Calculated properties

At the DFT-PBE level, Mg1 O4 Sr1 V1 (space group I4mm) shows a ρ of 4.413 g cm⁻³, a ⟨d_NN⟩ of 1.970 Å, a unit-cell parameter a of 3.752 Å, a cell parameter along the c axis of 12.13 Å and an average Mg-site bond length (9 nearest neighbors) of 2.562 Å. According to DFT-PBEsol, Ge5 Sb8 Si1 (space group Pm) has a ρ of 5.474 g cm⁻³, a ⟨d_NN⟩ of 2.655 Å, a unit-cell parameter a of 10.66 Å, a b-axis lattice constant of 4.030 Å, a cell parameter along the c axis of 10.97 Å and a conventional unit cell angle β of 118.6 degrees.